Calculated properties

Crystal; Space group; System; Method; Remark; Electron effective mass [m0]; observed
hafnium tungstate; #164; -; HSE06+D3(BJ); -; 0.81; -
AgBiNa2S4; #112; ordered, space group P-4, 67% unlike pairs; DFT (r2SCAN); doubtful: the gap is so narrow that the bands may be inverted; 0.80; -
KAuCdS2; P2/c; -0.5% uniaxial strain along [100]; hybrid DFT (HSE06); -; 0.41; -
Al4As4InSb; #119; same cell size and shape as GaAl4As4Sb; SCAN; -; 0.17; -
MgZn7O8; P3m1; -; DFT-PBEsol; -; 0.17; -
BaCu3InS4; #40; -; DFT (r2SCAN); -; 0.25; -
Al3As6Ga4InSb2; #8; uniaxial [100] strain of -1.2%; hybrid DFT (HSE06); -; 0.10; -
AlB5N4P2; #146; (0001) in-plane biaxial strain of -0.5%; AM05; -; 0.71; -
alpha-rhombohedral boron; -; uniaxial [11-20] strain of -0.8%; DFT (r2SCAN); doubtful: two programs disagree under PBEsol; 0.63; unstrained B (β-rhombohedral, R-3m): electron mass 4.5 m_e
As2Ga2ORb2; #12; -; TASK; -; 0.31; -
O6Pb2SnTi; #225; -; r²SCAN+rVV10; -; 0.29; -
NaBrF6; R-3m; -; PBEsol+D3(BJ); doubtful; 2.48; -
CCl3F3Ge; #12; -; rVV10; doubtful; 2.02; -
MgRbSb; #129; -; DFT (LDA); -; 0.27; -
MgTiO3; I4/m; -; DFT-PBEsol; doubtful; 6.48; -
F2O6ScSe2Y; #6; biaxially strained by +1.6% in the (010) plane, cell otherwise fixed; DFT-PBEsol; doubtful; 2.43; -